Task: estimate the DD-RSH-CAM result for tantalum at an interstitial site in α-tin monoxide in P4/nmm, No. 129 (remark: a lower state may be missing; this method missed its lab check).
Answer: lowest stable charge 0.00 e

Q: What does DFT-HSE06 give for iron substituting for hafnium in HZO in Cmmm, No. 65 (remark: this method missed its lab check)?
A: The lowest stable charge is -2 e.

Q: What does r²SCAN with HSE06 band edges give for oxygen substituting for fluorine in tetragonal magnesium fluoride (remark: this method missed its lab check)?
A: The lowest stable charge is -1 e.

Q: What does r²SCAN with HSE06 band edges give for molybdenum substituting for beryllium in alpha-beryllium oxide (remark: a further charge may be stable)?
A: The lowest stable charge is -4 e.

Task: estimate the DFT-HSE06 result for Pt on Si's site in α-Si3N4 in P31c (on the 6c site with 4 N neighbours at a mean 1.74 Å).
Answer: lowest stable charge -4 e

Task: estimate the DFT-HSE06 result for hafnium substituting for gallium in gallium antimonide (remark: a charge may not be stable; this method missed its lab check).
Answer: lowest stable charge -1 e

Task: estimate the r²SCAN with HSE06 band edges result for fluorine substituting for germanium in GeSi3 in P-4m2, No. 115 (an ordered alloy) (remark: a charge may not be stable; this method missed its lab check).
Answer: lowest stable charge -1 e

Q: What does DFT-HSE06 give for boron substituting for antimony in orthorhombic antimony selenide in Pnma, No. 62 (on the 4c site with 6 Se neighbours at a mean 2.95 Å) (remark: a further charge may be stable; a charge may not be stable; a lower state may be missing)?
A: The lowest stable charge is -2 e.

Task: estimate the DFT-HSE06 result for chromium at an interstitial site in aluminum arsenide (remark: a lower state may be missing; a further charge may be stable; this method missed its lab check).
Answer: lowest stable charge 0.00 e

Q: What does DFT-HSE06 give for silicon at an interstitial site in indium aluminum arsenide In3AlAs4 in P-43m, No. 215 (an ordered alloy) (remark: a lower state may be missing; this method missed its lab check)?
A: The lowest stable charge is 0.00 e.

Q: What does DD-RSH-CAM give for chromium substituting for silicon in quartz (silica) in P3_221, No. 154 (remark: this method missed its lab check)?
A: The lowest stable charge is -2 e.

Task: estimate the r²SCAN with HSE06 band edges result for interstitial Ag in B-Ta2O5 in C2/c (remark: a lower state may be missing).
Answer: lowest stable charge 0.00 e

Q: What does DD-RSH-CAM give for antimony substituting for aluminum in CuAu-ordered AlGaAs2 in P-4m2, No. 115 (an ordered alloy) (remark: a charge may not be stable)?
A: The lowest stable charge is -1 e.

Task: estimate the r²SCAN+rVV10 with HSE06 band edges result for silicon substituting for selenium in wurtzite cadmium selenide (remark: a further charge may be stable).
Answer: lowest stable charge -1 e

Q: What does DFT-HSE06 give for interstitial Ag in monoclinic HfO2 in P21/c (remark: a further charge may be stable; a lower state may be missing; the carriers may be the host's own; a charge may not be stable; this method missed its lab check)?
A: The lowest stable charge is -1 e.

Task: estimate the DFT-HSE06 result for nitrogen substituting for oxygen in monoclinic zirconia in P2_1/c, No. 14 (on the 4e site with 3 Zr + 1 O neighbours at a mean 2.21 Å) (remark: a further charge may be stable; not checked against measurements).
Answer: lowest stable charge -1 e